| compound | symmetry | system | method | ΔE_sub [eV] |
|---|---|---|---|---|
| WC-type NbN | P-6m2 | Ni substituting for Nb, 1 in 18 | DFT (r2SCAN) | 3.73 |